Simulation summary

With DFT-r2SCAN, we obtain for a random alloy of Ga0.733Ir0.267As (space group F-43m) a ⟨d_NN(Ga–As)⟩ of 2.46 Å and a ⟨d_NN(Ir–As)⟩ of 2.38 Å.
Calculations on a random alloy of Si₀.₉₃₃W₀.₀₆₇C (space group F4̄3m) with DFT-r2SCAN yield a ⟨d_NN(Si–C)⟩ of 1.89 Å and a ⟨d_NN(W–C)⟩ of 2.06 Å.
With DFT-r2SCAN, we obtain for a random alloy of Hf₀.₈₇₅V₀.₁₂₅O₂ (space group P2₁/c) a ⟨d_NN(Hf–O)⟩ of 2.14 Å and a ⟨d_NN(V–O)⟩ of 2.07 Å.
With r2SCAN+U, we obtain for a random alloy of V₀.₂₅Mn₀.₇₅O₂ (space group Pnma) a ⟨d_NN(V–O)⟩ of 1.92 Å and a ⟨d_NN(Mn–O)⟩ of 1.90 Å.
With DFT-r2SCAN, we obtain for a random alloy of CuBS₀.₇₅Se₁.₂₅ (space group I4̄2d) a ⟨d_NN(Cu–S)⟩ of 2.28 Å, a ⟨d_NN(Cu–Se)⟩ of 2.38 Å, a ⟨d_NN(B–S)⟩ of 1.96 Å and a ⟨d_NN(B–Se)⟩ of 2.08 Å.
Calculations on a random alloy of Al₀.₇₅Y₀.₂₅B₂ (space group P6/mmm) with DFT-r2SCAN yield a ⟨d_NN(Al–B)⟩ of 2.48 Å and a ⟨d_NN(Y–B)⟩ of 2.57 Å.
Calculations on a random alloy of Ta₅Si₂.₂₅Ge₀.₇₅ (space group I4/mcm) with DFT-r2SCAN yield a ⟨d_NN(Ta–Si)⟩ of 2.67 Å, a ⟨d_NN(Ta–Ge)⟩ of 2.70 Å, an average first-neighbour Si–Si interatomic distance of 2.41 Å and a ⟨d_NN(Si–Ge)⟩ of 2.45 Å.
With r2SCAN+rVV10, we obtain for a random alloy of CdSe0.75Te0.25 (space group P63mc) a ⟨d_NN(Cd–Se)⟩ of 2.65 Å and a ⟨d_NN(Cd–Te)⟩ of 2.80 Å.
With r2SCAN+rVV10, we obtain for a random alloy of Pb₀.₇₄₅Ca₀.₂₅₅S (space group Fm3̄m) a ⟨d_NN(Pb–S)⟩ of 2.97 Å and a ⟨d_NN(Ca–S)⟩ of 2.87 Å.
With r2SCAN+rVV10, we obtain for a random alloy of Hf₀.₉Zr₀.₁Se₃ (space group P2₁/m) a ⟨d_NN(Hf–Se)⟩ of 2.76 Å and a ⟨d_NN(Zr–Se)⟩ of 2.78 Å.
Calculations on a random alloy of Cu0.467Pd0.533RhO2 (space group R-3m) with DFT-r2SCAN yield a ⟨d_NN(Cu–O)⟩ of 1.86 Å and a ⟨d_NN(Pd–O)⟩ of 1.98 Å.
Calculations on a random alloy of ZnSnAs0.208P1.792 (space group I-42d) with r2SCAN+rVV10 yield a ⟨d_NN(Zn–As)⟩ of 2.45 Å, a ⟨d_NN(Zn–P)⟩ of 2.37 Å, a ⟨d_NN(Sn–As)⟩ of 2.59 Å and a ⟨d_NN(Sn–P)⟩ of 2.52 Å.